one N atom replacing one O atom in a-InGaZnO4 at a reduced density of 5.24 g/cm³, threefold O site in the pristine host, with Ga at 1.82 Å and In at 2.15 and 2.19 Å by HSE06 (relaxed in HSE06) (remark: a learned potential made the glass; not checked against measurements, and a related check on crystals missed; one site in one model) => reaction energy of filling the O vacancy (negative if favourable) (from ½N2, charge 0 when empty and -1 when filled, Fermi level at the conduction band minimum) 0.50 eV, reaction energy of filling the O vacancy (negative if favourable) (from ½N2, charge +2 when empty and -1 when filled, Fermi level at the conduction band minimum) -0.51 eV